DFT results

hybrid DFT (HSE06) predicts that the C–Y complex (C_O–Y_Hf) in m-HfO2 (charge +2, spin 1/2, on the O site with 3 Hf at a mean 2.08 Å, about C1 symmetry, nucleus: O with 4 Hf at 2.12 to 2.28 Å, 2.56 Å from the atom with the most spin) has an isotropic ¹⁷O hyperfine constant A_iso of -9.21 MHz, a ¹⁷O anisotropic HFCC A_aniso (A∥ = A_iso + 2A_aniso) of -2.69 MHz, a ¹⁷O quadrupole coupling constant of -1.15 MHz, an electric field gradient asymmetry parameter of 0.60, an integrated spin magnetization in the atom's Voronoi volume of 0.021 electrons and a s contribution to the site's PAW-sphere spin magnetisation of 0.001 electrons.
DD-PBE0 on HSE06 geometries predicts that Co on the Zr site in baddeleyite (ZrO2) (charge +2, spin 5/2, about C1 symmetry, nucleus: O with 1 Co at 1.99 Å and 3 Zr at 2.22 to 2.67 Å, 1.99 Å from the atom with the most spin) (remark: a lower, rearranged state exists; the ground state is unsure) has an isotropic ¹⁷O hyperfine constant A_iso of -6.82 MHz, a ¹⁷O anisotropic HFCC A_aniso (A∥ = A_iso + 2A_aniso) of -3.53 MHz, a ¹⁷O quadrupole coupling constant of -4.14 MHz and an integrated spin magnetization in the atom's Voronoi volume of 0.101 electrons.
r²SCAN on HSE06 geometries predicts that Ga on Hf's site next to Ta on Hf's site in HfZrO4 (Pc) (polar orthorhombic phase, Hf and Zr in alternate (001) planes, charge -1, spin 1/2, about C1 symmetry, nucleus: O with 1 Ga at 2.06 Å, 2 Zr at 2.16 to 2.29 Å and 1 Ta at 2.25 Å, 2.25 Å from the atom with the most spin) (remark: in a test radical the isotropic part was over 25% off the all-electron value) has an isotropic ¹⁷O hyperfine constant A_iso of -3.53 MHz and a ¹⁷O anisotropic HFCC A_aniso (A∥ = A_iso + 2A_aniso) of -3.67 MHz.
r²SCAN on HSE06 geometries gives Ge on Al's site next to Mg on Al's site in alpha-Al2O3 (R-3c) (charge +1, spin 1/2, about C1 symmetry, nucleus: O with 4 Al at 1.86 to 1.97 Å, 2.45 Å from the atom with the most spin) (remark: HSE06, which gave the structure, may spread the hole too far; in a test radical the isotropic part was over 25% off the all-electron value) an isotropic ¹⁷O hyperfine constant A_iso of -12.4 MHz and a ¹⁷O anisotropic HFCC A_aniso (A∥ = A_iso + 2A_aniso) of -14.9 MHz.
DD-PBE0 on HSE06 geometries predicts that Zn on Y's site in cubic Y2O3 (Ia-3) (charge +2, spin 3/2, on the Y site with 6 O at a mean 2.28 Å, about C3 symmetry, nucleus: O with 1 Zn at 1.94 Å and 3 Y at 2.30 to 2.36 Å, 2.91 Å from the atom with the most spin, mean of 3 alike) (remark: a lower, rearranged state exists; the ground state is unsure) has an isotropic ¹⁷O hyperfine constant A_iso of -2.12 MHz, a ¹⁷O anisotropic HFCC A_aniso (A∥ = A_iso + 2A_aniso) of -2.39 MHz, a ¹⁷O quadrupole coupling constant of -3.30 MHz and an integrated spin magnetization in the atom's Voronoi volume of 0.045 electrons.